GGA-PBEsol gives Cs₂UI₄Br₂ (I4/mmm) (remark: doubtful: the cell and its end members may not have kept one structure) an excess enthalpy over a mechanical mixture of Fm3̄m Cs₂UBr₆ and Fm3̄m Cs₂UI₆ of 0.213 meV/atom.

rMS-RPBEl predicts that Cs₂UI₂Br₄ (I4/mmm) (remark: doubtful: it includes the strain energy of another functional's geometry) has an excess enthalpy over a mechanical mixture of Fm3̄m Cs₂UBr₆ and Fm3̄m Cs₂UI₆ of -26.61 meV/atom.